Within r2SCAN, the BaCuPt2(10-14) surface (R-3m) is found to have an E_vac − E_F of 3.35 eV.
Within r2SCAN, the AgCa6In2(001) surface (P42/mnm) is found to have an E_vac − E_F of 3.02 eV.
Within r2SCAN, the (11-26) surface of Zr2TaB6 (P6/mmm) is found to have an E_vac − E_F of 3.99 eV.
the As4GeMn3(001) surface (I-42m) was studied in r2SCAN, where its E_vac − E_F equals 5.18 eV.
The (101) surface of MgSb2 (Immm) was studied in r2SCAN+rVV10, where its E_vac − E_F equals 3.98 eV.
Within r2SCAN, the As2S4Tm5(211) surface (P2/m) is found to have an E_vac − E_F of 3.37 eV.
The (110) surface of PtGe2 (Fm-3m) was studied in r2SCAN, where its E_vac − E_F equals 4.65 eV.
the Mo6N4Nb(20-3) surface (C2/m) was studied in r2SCAN, where its E_vac − E_F equals 3.68 eV.